Computed values

Q: What does r2SCAN+rVV10 give for a-Ta$_{0.51}$Al$_{0.31}$Zr$_{0.18}$O$_{2.1}$ (remark: a learned potential made the glass)?
A: The isochoric specific heat capacity from harmonic phonons at 100 K is 0.144 J g⁻¹ K⁻¹, the isochoric specific heat capacity from harmonic phonons at 150 K is 0.221 J g⁻¹ K⁻¹, the isochoric specific heat capacity from harmonic phonons at 200 K is 0.282 J g⁻¹ K⁻¹, the isochoric specific heat capacity from harmonic phonons at 250 K is 0.330 J g⁻¹ K⁻¹, the isochoric specific heat capacity from harmonic phonons at 300 K is 0.367 J g⁻¹ K⁻¹ and the isochoric specific heat capacity from harmonic phonons at 400 K is 0.416 J g⁻¹ K⁻¹.

Q: What does DFT-r2SCAN give for a C interstitial in a-Hf–O (33.3 at.% Hf and 66.7 at.% O) (mean over sites, Fermi level at the valence band's top, against graphite) (remark: the same calculation in HSE06 failed its lab check; a learned potential made the glass)?
A: The formation energy E^f[X^q] at q = +4 is -5.30 eV, the formation energy E^f[X^q] at q = +3 is -2.41 eV, the formation energy E^f[X^q] at q = +2 is -1.21 eV, the formation energy E^f[X^q] at q = +1 is 1.70 eV, the formation energy E^f[X^q] at q = 0 is 4.59 eV and the formation energy E^f[X^q] at q = -1 is 7.45 eV.